DFT results

1. K2BaBiH (P2/m), Cs(Ba) center, 1 out of 6: GGA-PBEsol (remark: doubtful) substitution energy 1.01 eV
2. Cd3SnSe4 (I-42m), Ga(Sn) center, 1 out of 4: HSE (remark: doubtful: it includes the strain energy of another functional's geometry) substitution energy -0.19 eV
3. PtNi3O6 (R3), Pd(Ni) center (site 3 of 3), 1 out of 12: r2SCAN+rVV10 substitution energy 1.88 eV
4. V2NiSi2 (C2/m), Fe(Ni) center, 1 out of 6: HSE substitution energy 2.09 eV
5. Zr3FeSi3 (C2/m), Co(Fe) center, 1 out of 6: HSE substitution energy -0.92 eV
6. AlB2-type YB2 (P6/mmm), Re substituting for Y, 1 in 18: HSE (remark: doubtful) substitution energy 0.83 eV
7. NbMo5Pt2 (P-4m2), Pd(Pt) center, 1 out of 8: TM (remark: doubtful: it includes the strain energy of another functional's geometry) substitution energy 0.78 eV
8. LaCu2BiO2Se2 (P4mm), In(Bi) center, 1 out of 4: r2SCAN+SOC (remark: doubtful: it includes the strain energy of another functional's geometry) substitution energy -0.35 eV
9. orthorhombic Cu2GeSe3 (Imm2), Ru substituting for Cu, 1 in 10: GGA-PBEsol (remark: doubtful: it relaxed to a cell whose proportions differ from the given one's by over 8%) substitution energy 1.60 eV
10. BaSrCaFeO6 (F-43m), Sc substituting for Ca, 1 in 4: r²SCAN substitution energy -3.75 eV
11. Sr3SiO5 (I4/mcm), Ba(Sr) center (8-fold site), 1 out of 12: GGA-PBEsol substitution energy 0.54 eV
12. MgHgS2 (P1), Zn(Mg) center (site 1 of 2), 1 out of 8: r2SCAN+SOC (remark: doubtful: it includes the strain energy of another functional's geometry) substitution energy 1.39 eV
13. Cd4SSe3 (P3m1), Ga(Cd) center (site 3 of 8), 1 out of 24: r2SCAN+rVV10 substitution energy 1.02 eV
14. MgCd5ZnTe7 (R3m), S(Te) center (site 5 of 7), 1 out of 21: GGA-PBEsol substitution energy -0.55 eV
15. AgZnGa (I4mm), Al(Zn) center, 1 out of 9: r²SCAN (remark: doubtful) substitution energy 0.16 eV
16. In3BAs2Sb2 (P1), Ge(In) center (site 1 of 3), 1 out of 12: r²SCAN (remark: doubtful) substitution energy 1.33 eV